DFT results

DFT (PBEsol) gives a neutral F interstitial defect in trigonal Ba3O9Ti2Zr (space group P-3m1) (vs. pure elements, 30 atoms/cell) a formation energy of 1.88 eV.

hybrid DFT (HSE06) predicts that Ta4Rh5In (space group P4/mmm) (remark: doubtful: it includes the strain energy of another functional's geometry) has a formation energy of -0.62 eV per atom.

DFT (r2SCAN) gives Mo at the Zr position (site 2 of 4) in hexagonal CN2Zr3 (space group P-6m2) (with 16.7% molybdenum) a density of states within about 0.4 eV of the Fermi level of 0.337 states/eV per atom.

SCC-DFTB (tight binding) gives a neutral O interstitial in C (space group Fd-3m) (54-atom cell) a calculated widest gap near the Fermi level of 6.158 eV and a calculated gap between filled and empty levels of 6.158 eV. Experiment gives undoped C (diamond, Fd-3m) a band gap of 5.47 eV (300 K).

DFT (PBEsol) predicts that In2GaAs2Sb (space group P-3m1) has a formation energy of -0.02 eV per atom.

DFT (PBEsol) predicts that a neutral H interstitial defect in hexagonal Al3Hf3Rh2 (space group P-62m) (24 atoms/cell) has a density of states within about 0.4 eV of the Fermi level of 0.453 states/eV per atom.

optB88-vdW gives the (010) surface of monoclinic Ga2In4Sr3 (space group C2/m) (d_slab = 7.3 Å) a calculated band gap of 0.00 eV.

DFT (PBEsol) predicts that In at the Ga position in tetragonal Ba2Bi5Ga (space group I4mm) (substitution level 1/4) (remark: doubtful) has a density of states within about 0.4 eV of the Fermi level of 0.491 states/eV per atom.

DFT (r2SCAN) gives CsRbRuCl4Br2 (space group I-4m2) (remark: doubtful: the run may have ended in a false, metastable or unconverged electronic or spin state) a density of states within about 0.4 eV of the Fermi level of 0.348 states/eV per atom, a spin polarisation near the Fermi level of -99.47 % and a highest zone-centre vibration of the computed cell of 315.7 cm⁻¹.

DFT (r2SCAN) gives a neutral Ag vacancy in orthorhombic Ag2AuPd5 (space group Pbam) (32 atoms/cell) a density of states within about 0.4 eV of the Fermi level of 0.868 states/eV per atom.

DFT (PBEsol) gives rhombohedral Cu2Pt3 (space group R-3m) a volume of 13.7 Å³ per atom.

DFT (LDA) predicts that Sc at the Cu position in chalcopyrite-type CuN2P (substitution level 1/8) (remark: doubtful) has a net spin moment of the cell of 0.126 μB and a largest spin moment on one atom of 0.051 μB.

DFT (r2SCAN) predicts that Rh at the Ir position (next to 10 Ir and 2 Ti) in cubic Ir7Ti (space group Fm-3m) (substitution level 1/28) has a lattice constant a of 7.691 Å, a mean distance from the doped site to its 12 nearest neighbours of 2.720 Å and a change in volume per atom of -0.113 %.

r2SCAN+rVV10 gives Pd at the In position in monoclinic In2O7Si2 (space group C2/m) (substitution level 1/6) (remark: doubtful: it includes the strain energy of another functional's geometry) a substitution energy of 4.89 eV.

DFT (r2SCAN) predicts that the (100) surface of orthorhombic Cr3V2W (space group Cmmm) (d_slab = 6.2 Å) has a density of states within about 0.2 eV of the Fermi level of 1.261 states/eV per atom.

DFT (PBEsol) predicts that cubic Cu2LaY (space group Fm-3m) has a density of states within about 0.2 eV of the Fermi level of 0.815 states/eV per atom, a mean Fermi velocity of 3.677 10⁵ m/s, a shear modulus (Hill average) of 25.69 GPa, a Young's modulus (Hill average) of 68.49 GPa, an elastic constant C11 of 100.4 GPa and an elastic constant C12 of 52.47 GPa.